Compound  Space group  Theory  Remark  Theoretical band gap [eV]  experiment
LaNi₂GeN  Cmcm, No. 63  HSE06  -  0.00  -
Sn(BF₄)F  Cc, No. 9  HSE06  -  5.86  -
Sr₂MnSbSe₅  Cmc2₁, No. 36  r2SCAN+rVV10  -  0.00  -
nickel iridium silicide (Ni₃IrSi₂)  Pmc2₁, No. 26  r2SCAN  -  0.00  -
Fr₄O₅Te  I4, No. 79  r2SCAN+rVV10  -  2.08  -
LiCuHfSeS₂  Cmcm, No. 63  HSE06  -  1.06  -
silver iron fluoride (AgFe₂F₈)  C2/m, No. 12  r2SCAN+U  -  1.12  -
lanthanum tin bromide (La₅Sn₃Br)  P6₃/mcm, No. 193  r2SCAN  -  0.00  -
C₁₄H₁₅FN₂O₂S  P-1, No. 2  HSE06  -  3.93  -
cubic perovskite BaZrS₃  -  HSE06  -  1.21  BaZrS3 (perovskite, Pnma): band gap = 1.73 eV (direct, UV-Vis and photoluminescence)
lithium uranium sulfide (Li₃US₄)  P2/c, No. 13  HSE06  -  2.35  -
SrCa2Pd2Pt7  R-3m  r2SCAN  -  0.00  -
CaPuO₂I  P2₁/m, No. 11  HSE06  -  3.00  -
rubidium lithium zinc fluoride (Rb₃LiZn₂F₈)  P-3m1, No. 164  HSE06  -  7.24  -
thallium niobium fluoride (TlNbF₆)  Fm-3m, No. 225  HSE06  -  5.39  -
CrBe₂ Laves phase  -  HSE06  -  1.06  -
Zr₂I₃Cl₃  Amm2, No. 38  HSE06  -  0.81  -
C₆H₆BBrO₂  P-1, No. 2  r2SCAN+rVV10  -  3.84  -
Fe₂O(BO₃)  P2₁/c, No. 14  HSE06  -  1.39  -
SrZnOSe  Cmc21  HSE06  -  3.20  -
potassium yttrium technetium oxide (K₃Y₃TcO₈)  R-3m, No. 166  HSE06  -  3.45  -
Ba2CrS4  Pnma  HSE06  -  1.43  -
TlFe(PO₄)₂  I-4m2, No. 119  r2SCAN+U  -  2.23  -
yttrium indium telluride (YInTe₂)  R-3m, No. 166  HSE06  -  0.23  -
Tl4InCl5  I4  HSE06  -  2.83  -
Rb₂Tl₂PoO₆  C2/m, No. 12  HSE06  -  2.61  -
strontium niobium selenide (SrNb₄Se₈)  C2/m, No. 12  r2SCAN+rVV10  -  0.00  -
GdTm(PO₄)₂  I-4m2, No. 119  HSE06  4f levels left out  7.87  -
Ba3La2PuTe6  C2/m  HSE06  -  0.00  -
intermetallic Ti₅MoIn₂  I4/mmm, No. 139  r2SCAN  -  0.00  -
thallium neptunium fluoride (Tl₄NpF₁₀)  C2/m, No. 12  HSE06  -  0.78  -
BaCaCuO3  C2/m  HSE06  -  2.61  -